DFT results

## the reaction Ta(N(CH3)2)3* → Ta(N(CH3)2)2* + N(CH3)2* on N-terminated ε-TaN(10-11)
rev-vdW-DF2 results
Ta-N separation at the saddle point for the dissociating bond: 2.78 Å
transition-state imaginary-mode wavenumber with immobile slab atoms, sign dropped: 118 1/cm
net Bader charge on the adsorbate in the activated complex: 0.26 e
ZPE difference between transition state and initial state: -0.03 eV